Calculated properties

[rev-vdW-DF2 on r2SCAN+rVV10 geometries] vitreous Sc2O3, one triplet O2 molecule, lowest-energy solute site in one amorphous cell, centred 2.02 Å from the nearest atom of the solute-free host, minimum solute–host separation r(O–O) = 2.40 Å (remark: not checked against measurements; a learned potential made the glass; bonds of the glass change; the search can miss sites where the gas takes an electron or reacts): solution energy (relative to the free gas, negative if bound) = 0.65 eV
[HSE06 on r2SCAN geometries] In-Ga-Zn oxide (amorphous, 2:1:1 metal atomic ratio), O atom (bonded to 1 In, 1 Ga and 2 Zn; 2.85 Å from the defect) at an O vacancy holding one H (charge +1; as H on metal; the missing O was bonded to 3 In and 1 Zn; nearest metals In at 2.0 Å, Zn at 2.0 Å, In at 2.3 Å, In at 2.4 Å and Ga at 3.2 Å) (remark: such values missed their lab check; a learned potential made the glass): ¹⁷O NMR quadrupolar coupling parameter C_Q = 3.58 MHz